Within hybrid DFT (HSE06), Bi₄Ta₂O₁₁ (space group P1̄) is found to have a calculated minimum direct band gap of 4.14 eV, a mass per unit volume of 9.16 g/cc and a decomposition energy ΔEd (compound minus competing phases) of -1 meV atom⁻¹. Experiment gives Bi4Ta2O11 (phase not stated) a density of 9.306 g/cm³ (from XRD lattice parameters).

dolomite-type barium titanium borate was studied in hybrid DFT (HSE06), where its calculated minimum direct band gap equals 4.24 eV and its calculated band gap in the presence of spin-orbit coupling equals 4.24 eV.